DFT results

Task: estimate the r2SCAN + SOC result for electrons in Ga2GeO5 [Cmcm].
Answer: absolute Seebeck coefficient S(T = 300 K) at doping level N = 1e+18 cm⁻³ -331 μV/K, absolute Seebeck coefficient S(T = 300 K) at doping level N = 1e+19 cm⁻³ -149 μV/K and absolute Seebeck coefficient S(T = 300 K) at doping level N = 1e+20 cm⁻³ -40 μV/K

Q: What does PBEsol + SOC give for ε-HfH2 [I4/mmm]?
A: The resistivity ρ at 300 K is 15.0 micro-ohm cm.

Task: estimate the r2SCAN+rVV10 result for GaGeSe3 [P-31m].
Answer: mean on-site force constant Φii of Ga 77 N/m, mean on-site force constant Φii of Ge 233 N/m and mean on-site force constant Φii of Se 115 N/m

Task: estimate the r2SCAN+rVV10 result for AgGa5Se8 [P-42m].
Answer: mean on-site force constant Φii of Ag 59 N/m, mean on-site force constant Φii of Ga 153 N/m and mean on-site force constant Φii of Se 133 N/m

Task: estimate the r2SCAN+rVV10 and HSE06 result for K6MnTe4 [P63mc].
Answer: highest polar LO phonon frequency 189 1/cm

Q: What does r2SCAN + SOC give for CB electrons in Sr5Sb3F [I4/mcm] (remark: The undoped crystal's own electrons and holes change the coefficient by 10 μV/K or more up to 10¹⁸ per cm³ at 900 K, and the second set's often at heavier doping and lower temperature too. Those values hang on the gap, and on giving electrons and holes the same relaxation time. r2SCAN usually makes a gap too narrow. HSE06 gives these bands a gap of 0.99 eV)?
A: The (S²σ/τ)_max at T = 300 K subject to abs(S) ≥ 100 μV/K is 8.8 ×10¹⁰ W/(m K² s).

Q: What does r2SCAN + SOC give for holes in La2Zr2O7 [C2/m]?
A: The absolute Seebeck coefficient S(T = 600 K) at doping level N = 1e+18 cm⁻³ is 781 μV/K, the absolute Seebeck coefficient S(T = 600 K) at doping level N = 1e+19 cm⁻³ is 583 μV/K, the absolute Seebeck coefficient S(T = 600 K) at doping level N = 1e+20 cm⁻³ is 385 μV/K and the absolute Seebeck coefficient S(T = 600 K) at doping level N = 1e+21 cm⁻³ is 192 μV/K.

Q: What does r2SCAN + SOC give for holes in MgCN2 [P63/mmc]?
A: The absolute Seebeck coefficient S(T = 600 K) at doping level N = 1e+18 cm⁻³ is 742 μV/K, the absolute Seebeck coefficient S(T = 600 K) at doping level N = 1e+19 cm⁻³ is 543 μV/K, the absolute Seebeck coefficient S(T = 600 K) at doping level N = 1e+20 cm⁻³ is 347 μV/K and the absolute Seebeck coefficient S(T = 600 K) at doping level N = 1e+21 cm⁻³ is 163 μV/K.

Task: estimate the r2SCAN + SOC result for p-type conduction in LaAlH6 [R-3m].
Answer: absolute Seebeck coefficient S(T = 600 K) at doping level N = 1e+18 cm⁻³ 699 μV/K, absolute Seebeck coefficient S(T = 600 K) at doping level N = 1e+19 cm⁻³ 501 μV/K, absolute Seebeck coefficient S(T = 600 K) at doping level N = 1e+20 cm⁻³ 305 μV/K and absolute Seebeck coefficient S(T = 600 K) at doping level N = 1e+21 cm⁻³ 132 μV/K

Q: What does r2SCAN + SOC give for p-type conduction in BeP2 [P21/c]?
A: The absolute Seebeck coefficient S(T = 900 K) at doping level N = 1e+18 cm⁻³ is 636 μV/K, the absolute Seebeck coefficient S(T = 900 K) at doping level N = 1e+19 cm⁻³ is 446 μV/K, the absolute Seebeck coefficient S(T = 900 K) at doping level N = 1e+20 cm⁻³ is 252 μV/K and the absolute Seebeck coefficient S(T = 900 K) at doping level N = 1e+21 cm⁻³ is 91 μV/K.

Task: estimate the DFT (r2SCAN) result for La3WO6Cl3 [P63/m] (600 K).
Answer: median group velocity of heat-carrying phonons along the direction of highest thermal conductivity 2.0 km s⁻¹ and median τ of heat-carrying phonons along the κ_max direction 2.8 ps

Q: What does HSE06 + SOC give for CB electrons in CdZn3Te4 [P-43m]?
A: The absolute Seebeck coefficient S(T = 300 K) at doping level N = 1e+18 cm⁻³ is -223 μV/K, the absolute Seebeck coefficient S(T = 300 K) at doping level N = 1e+19 cm⁻³ is -76 μV/K and the absolute Seebeck coefficient S(T = 300 K) at doping level N = 1e+20 cm⁻³ is -23 μV/K.

Q: What does r2SCAN+U and HSE06 give for La4MgTi3O12 [P-1]?
A: The vibrational frequency with the highest IR intensity is 347 1/cm, the integrated molar absorption coefficient of the strongest IR band is 2849 km/mol, the total IR intensity is 22406 km/mol and the highest polar LO phonon frequency is 691 1/cm.

Task: estimate the DFT (r2SCAN) result for Ga4SnO7 [Pmn21].
Answer: refractive index for polarisation parallel to the a-axis 1.903, refractive index nb (E ∥ b) 1.890 and nc 1.852

Task: estimate the DFT (r2SCAN) result for Sr2GaTaO6 [C2/m] (300 K).
Answer: κL ∥ a (within one 100 nm grain) 3.9 W/(m·K), b-axis κph within one 100 nm crystallite 4.1 W/(m·K) and phonon thermal conductivity in the c direction inside one 100 nm grain 4.3 W/(m·K)

Task: estimate the DFT (r2SCAN) result for RbLuO2 [R-3m] (remark: without LO-TO splitting).
Answer: highest phonon wavenumber at q = 0 (without LO–TO splitting) 498 1/cm